{"compound": "Ta2Se5", "space_group": "Cmmm", "method": "DFT-r2SCAN", "energy of formation [eV/atom]": -0.48}
{"compound": "Si2CrMo2N5", "space_group": "R3m", "method": "DFT-PBE", "remark": "not the ground state", "net moment [μB/atom]": 0.00}
{"compound": "FeCo3PtNi3", "space_group": "Pmm2", "system": "+2.4% uniaxial strain along [010]", "method": "MACE-MPA-0 (machine-learned potential)", "volume [Å³/atom]": 12.0}
{"compound": "MoWSe3Te", "space_group": "P3m1", "method": "PBE+D3(BJ)", "lattice constant a [Å]": 3.331, "lattice constant c [Å]": 13.01, "density [g/cm³]": 8.558, "mean distance to the nearest neighbour [Å]": 2.566}
{"compound": "Zr2Mo2C3Si", "space_group": "P63mc", "system": "-3% uniaxial strain along [0001]", "method": "PET-MAD-S 1.6 (machine-learned potential)", "volume [Å³/atom]": 12.8}
{"compound": "ZrTiMo2Si4", "space_group": "Pmm2", "system": "-2% uniaxial strain along [001]", "method": "LAK", "density of states within about 0.2 eV of the Fermi level [states/eV per atom]": 0.485}
{"compound": "PdPtSe2S2", "system": "sheet, +1.5% uniaxial strain along a shortest lattice vector", "method": "SCAN", "calculated band gap [eV]": 1.39}
{"compound": "Ag3Br2I", "space_group": "P-6m2", "method": "SevenNet-0 (machine-learned potential)", "volume [Å³/atom]": 27.0}
{"compound": "simple cubic silicon", "method": "r²SCAN+D4", "bulk modulus [GPa]": 107, "experimental value": "Si (diamond, Fd-3m): bulk modulus 99 GPa"}
{"compound": "Ag4Li2O3", "space_group": "P-3m1", "system": "at 2 GPa", "method": "DFT-PBEsol", "change in volume [%]": -2.697}
{"compound": "WNb2TaSi4", "space_group": "R3m", "method": "DFT-PBE", "energy of formation [eV/atom]": 0.01}
{"compound": "AlB6N7", "space_group": "Fmm2", "method": "GFN1-xTB (tight binding)", "remark": "without LO-TO splitting", "top optical phonon [cm-1]": 1352}
{"compound": "PbSiGe6", "space_group": "Amm2", "system": "-0.8% uniaxial strain along [010]", "method": "GFN1-xTB (tight binding)", "volume [Å³/atom]": 26.0}
{"compound": "Zr2PbSrO6", "space_group": "Pmm2", "method": "DFT-r2SCAN", "energy of formation [eV/atom]": -3.13}
{"compound": "NbTaO5", "space_group": "P2/m", "system": "+2.4% biaxial strain in the (001) plane, other dimensions held", "method": "DFT-PBEsol", "energy relative to the unstrained cell [meV/atom]": 2.353, "mean in-plane stress, positive in tension [GPa]": 1.161}
{"compound": "half-Heusler NiTiSi", "method": "PET-OMat-S (machine-learned potential)", "shear modulus (Hill average) [GPa]": 90.14, "Young's modulus (Hill average) [GPa]": 222.3, "elastic constant C11 [GPa]": 256.3, "elastic constant C12 [GPa]": 80.24, "elastic constant C44 [GPa]": 91.58, "Poisson's ratio (Hill average)": 0.233}
{"compound": "Al2ScInO6", "space_group": "P2_1/c", "system": "+1% biaxial strain in the (001) plane, other dimensions held", "method": "DFT-PBE", "remark": "without LO-TO splitting", "top optical phonon [cm-1]": 758}
{"compound": "cubic germanium monosulfide", "space_group": "Fm-3m", "method": "DFT-PBEsol", "shear modulus (Hill average) [GPa]": 54.27, "Young's modulus (Hill average) [GPa]": 130.6, "elastic constant C11 [GPa]": 202.7, "elastic constant C12 [GPa]": 8.77, "elastic constant C44 [GPa]": 36.03}
{"compound": "InAuTe2", "space_group": "P3m1", "method": "DFT-PBEsol", "remark": "doubtful", "mean Fermi velocity [10⁵ m/s]": 3.112}
{"compound": "SiGe", "space_group": "Cm", "system": "-3% biaxial strain in the (010) plane, other dimensions held", "method": "PET-MAD-S 1.6 (machine-learned potential)", "energy relative to the unstrained cell [meV/atom]": 24.08, "mean in-plane stress, positive in tension [GPa]": -6.499}
{"compound": "CdPb2Br6", "space_group": "P3m1", "method": "rev-vdW-DF2", "remark": "without LO-TO splitting", "top optical phonon [cm-1]": 156}
{"compound": "Ga2BP3", "space_group": "Imm2", "method": "DFT-PBEsol", "calculated band gap [eV]": 0.66}
{"compound": "Zn4Te3S", "space_group": "Cm", "system": "+2% uniaxial strain along [010]", "method": "DFT-PBEsol", "volume [Å³/atom]": 25.8}
{"compound": "Ruddlesden-Popper strontium orthostannate", "space_group": "I4/mmm", "system": "-2% biaxial strain in the (100) plane", "method": "DFT-PBEsol", "mean electron mass [m_e]": 0.36}